First-principles data

We ran VASP (PBEsol with hybrid band edges) on BAs grown at 900 °C (anion share 0.5) with Be at a doping level of 10^18.75 cm⁻³ and found that its log10 p (cm^-3) is 18.75, its log10 dopant solubility [cm^-3] is 19.22 and its thermodynamic supersaturation is -0.222 eV. We ran GW (G0W0@r2SCAN) on double perovskite Ca2GaTaO6 and found that its calculated bandgap is 6.72 eV. When Ba(BrO3)Br (Pnma) is calculated with DFT-r2SCAN, the stabilisation energy of the self-trapped hole relative to the delocalised hole is 1.22 eV and the self-trapped hole level depth is 2.75 eV. We ran r2SCAN+rVV10 on CsSn2I5 (I4/mcm) and found that its formation energy from the elements is -0.86 eV/atom. When Sr2SnP2 (Pnma) is calculated with r2SCAN+rVV10, the atomic volume is 29.9 Å³ per atom. When MoSe2 grown at 1100 °C (anion share 1) with Nb at a doping level of 10^20.67 cm⁻³ is calculated with VASP (PBEsol with hybrid band edges) (remark: an upper limit), the log10 of the number of compensating elementary charges per cm³ is 12. When SrSeCl (C2/m) is calculated with vdW-DF-cx, the volumetric mass density is 4.25 g cm⁻³ and the energy relative to competing phases is 118 meV/atom. We ran DFT-r2SCAN on the (112) surface of AcPt2Ge2 (I4/mmm) and found that its WF is 3.85 eV. We ran DFT-r2SCAN on LiYPd2 (Fm-3m) and found that its net magnetization is 0.00 Bohr magnetons per atom. When BN (2H polytype, 9 µm layer, dopant conc. 2E+15 cm⁻³) is calculated with PBE bands corrected to HSE06 with PBE electron-phonon scattering, in energy-diffusion and device equations, the reverse bias at breakdown is 4060 V and the maximum electric field at breakdown is 4.75 MV/cm. We ran our DFT code (PBEsol) on Si: silicon with 1 Ni, 1 P and 2 H added, and 2 Si removed, structure ef130d and found that its net change in energy since the start is -0.35 eV. When Lu2Hf (C2/m) is calculated with DFT-r2SCAN, the net magnetization is 0.18 Bohr magnetons per atom. When the (103) surface of CaRhSi3 (I4mm) is calculated with DFT-r2SCAN, the surface formation energy is 1.23 J/m2. When the (010) surface of BaAu (Cmcm) is calculated with DFT-PBE, the WF is 2.12 eV. When the (0001) surface of RbLaCu2Sb2 (P-3m1) (alternate slab termination) is calculated with DFT-r2SCAN, the surface formation energy is 0.63 J/m2. We ran DFT-HSE06 on RbNaZnO2 (C2/c) and found that its calculated min. direct gap is 3.44 eV.